Calculations on Ag3Cu4In3Sn2 in #8 with r2SCAN yield a unit-cell parameter a of 7.653 Å, a lattice parameter b of 4.403 Å, a unit-cell edge length c of 14.28 Å, a D_calc of 8.130 g cm⁻³, an average distance from each atom to its closest neighbor of 2.616 Å and an average bond length from Ag to its 10 closest atoms of 2.890 Å. Calculations on Li substituting for W in 2H-WS2 in P63/mmc (1 in 8) with r2SCAN+D3(BJ) yield a unit-cell parameter a of 3.199 Å, a unit-cell edge length c of 12.27 Å, an avg. dopant–NN distance (6 neighbors) of 2.452 Å and a relative change in mean atomic volume of 0.850 %. Calculations on a slab cut parallel to the (100) plane of HfSiW (~10 Å thick) with PBEsol yield a unit-cell parameter a of 3.483 Å, a lattice parameter b of 8.133 Å, an average distance from each atom to its closest neighbor of 2.550 Å and an out-of-plane distance between the outermost atoms of 9.282 Å. With r2SCAN, we obtain for Se substituting for P (next to 2 Al and 2 In) in In4Al2N3P3 in Cm (1 in 9) a unit-cell parameter a of 6.449 Å, a lattice parameter b of 11.16 Å, a unit-cell edge length c of 6.187 Å, an avg. dopant–NN distance (4 neighbors) of 2.525 Å and a relative change in mean atomic volume of 1.167 %. With r2SCAN, we obtain for Sn_Zr (8-fold site) in GeO8Zr3 in #121 (1 in every 12 substituted) a unit-cell parameter a of 5.013 Å, a unit-cell edge length c of 10.48 Å, an avg. dopant–NN distance (8 neighbors) of 2.196 Å and a relative change in mean atomic volume of -0.175 %. With r2SCAN, we obtain for Zn_Al in AlRu4Ta3 in #123 (1 in every 4 substituted) a unit-cell parameter a of 3.083 Å, a unit-cell edge length c of 12.77 Å, an avg. dopant–NN distance (8 neighbors) of 2.664 Å and a relative change in mean atomic volume of -0.053 %. With r2SCAN, we obtain for BiPt2Te3 in #164 a unit-cell parameter a of 8.173 Å and a unit-cell edge length c of 5.402 Å. With r2SCAN, we obtain for Sb_Ge (site 8 of 11) in Ge11Si2Sn3 in #156 (1 in every 33 substituted) a unit-cell parameter a of 4.137 Å, a unit-cell edge length c of 26.98 Å, an avg. dopant–NN distance (4 neighbors) of 2.672 Å and a relative change in mean atomic volume of 1.488 %. With PBEsol, we obtain for Ga3AlSb4 in Amm2 a unit-cell parameter a of 4.337 Å, a lattice parameter b of 8.668 Å and a unit-cell edge length c of 12.23 Å. Calculations on Mn_Cr in Ag2Cr2S6Sb in #12 (1 in every 6 substituted) with r2SCAN yield a unit-cell parameter a of 6.327 Å, a lattice parameter b of 10.81 Å, a unit-cell edge length c of 7.310 Å, an avg. dopant–NN distance (6 neighbors) of 2.449 Å and a relative change in mean atomic volume of -1.194 %. Calculations on Al6CuNiPt2 in #156 with r2SCAN yield a unit-cell parameter a of 4.156 Å, a unit-cell edge length c of 10.08 Å, a D_calc of 7.422 g cm⁻³, an average distance from each atom to its closest neighbor of 2.466 Å and a min. internuclear distance of 2.373 Å. With HSE06, we obtain for O_F in CuF6LiSr in #149 (1 in every 18 substituted) a unit-cell parameter a of 5.169 Å, a unit-cell edge length c of 5.218 Å, an avg. dopant–NN distance (2 neighbors) of 2.016 Å and a relative change in mean atomic volume of 0.857 %.